| Compound | Case | Method | Remark | b-axis lattice thermal conductivity at 600 K (machine-learned interatomic potential, phonon BTE) [W/m-K] | Lattice thermal conductivity along the c axis at 600 K (BTE, MLIP) [W/m-K] |
|---|---|---|---|---|---|
| uvarovite (Ca3Cr2Si3O12) | temperature: 600 | Boltzmann equation in PET-OMat, on a structure that the potential relaxed and DFT didn't | without scattering by spins | 4.17 | 4.17 |